Computed values

PBEsol ΔSCF on r²SCAN+rVV10 geometries gives a Si atom (bonded to C and 3 Cl) of intact adsorbed SiMeCl3 on clean Mo(110) surface (adsorbed at an areal density of 0.89/nm²) (remark: not checked against measurements; at best metastable, as a reacted form is lower) a core-level Si 2p3/2 binding-energy shift (relative to Si bonded to C and 3 Cl in gaseous SiMeCl3, after adding the adsorbate-free surface's work function) of -1.52 eV.
CCSD(T) with a fixed core hole on r²SCAN+rVV10 geometries gives a Si atom (bonded to 3 C and Cl) of gaseous chlorotrimethylsilane (SiMe3Cl) (free molecule) a XPS chemical shift of Si 2p3/2 vs. Si bonded to 4 H in SiH4(g) of -0.20 eV.
r²SCAN ΔSCF on r²SCAN+rVV10 geometries gives a Si atom (in SiH2; bonded to 2 H, and to 3 W of the surface) of reacted SiH3Cl (split into SiH3 (on W) and Cl (on W)) on clean W(110) surface (adsorbed at an areal density of 0.88/nm²) (remark: not checked against measurements; other products may be lower) a ΔBE(Si 2p3/2) vs. Si bonded to 3 H and Cl in SiH3Cl(g) (adsorbate-free surface work function added) of -3.37 eV, an initial-state part of the Si 2p3/2 shift (relative to Si bonded to 3 H and Cl in gaseous SiH3Cl, after adding the adsorbate-free surface's work function) of 0.20 eV and a final-state (screening) part of the Si 2p3/2 shift (relative to Si bonded to 3 H and Cl in gaseous SiH3Cl, after adding the adsorbate-free surface's work function) of -3.57 eV.
PBEsol ΔSCF on r²SCAN+rVV10 geometries predicts that a Si atom (in Cl5Si2; bonded to 2 Cl and Si, and to F of the surface) of reacted Si2Cl6 (split into Cl5FSi2 (with F from the slab, on Hf) and Cl (on Hf)) on F/a-HfO2 at 6.7 F atoms nm⁻² (adsorbed at an areal density of 0.84/nm²) (remark: not checked against measurements; one small patch, and a learned potential made the glass; the surface is metastable, as it has a lower form; other products may be lower) has a Si 2p3/2 binding energy minus that of Si bonded to 3 Cl and Si in gaseous Si2Cl6 of 0.08 eV.